DFT results

cubic diamond (carbon), substitutional gold impurity (Au_C), net charge -2, electron spin 1/2, roughly Cs local symmetry
functional: PBEsol on HSE06 geometries
total net spin on gold atoms: 0.24 electrons
total net spin on carbon atoms: 0.76 electrons

Si (silicon), selenium–gold defect pair (Se_Si–Au_Si), net charge +2, electron spin 1/2, roughly Cs local symmetry
functional: r²SCAN on HSE06 geometries
total net spin on gold atoms: 0.17 electrons
total net spin on selenium atoms: 0.01 electrons
total net spin on silicon atoms: 0.83 electrons